Crystal, Functional, Remark, Q ∥ [-111] (incl. any defect formation) [eV], Q ∥ [1-45] (incl. any defect formation) [eV]
zinc impurity diffusion along the Σ7 [-111](321) STGB of FCC rhodium, RPBE, the same calculation in r2SCAN missed its lab check, 1.66, 1.66